DFT results

bare Co(0001), surface Co atom (bonded to H and 9 Co; level with the adsorbate-free surface's top heavy atom; one of 2 alike) beside reacted SiH4 (split into SiH3 (on Co) and H (on Co)), coverage 1.19 per nm²
functional: r2SCAN+rVV10
remark: other products may be lower
Co–H bond length: 1.77 Å
shortest Co–Co bond length: 2.41 Å
longest Co-Co bond distance: 2.47 Å